Q: What does r2SCAN+rVV10 give for tetragonal Tl$_2$Eu$_3$ (space group P4/mbm)?
A: The largest atomic moment is 7.09 μB, the magnetisation is 0.00 T, the size of the spin polarisation at Fermi level is 0.00 % and the lead of parallel spins over the best other order is -17 meV per magnetic atom.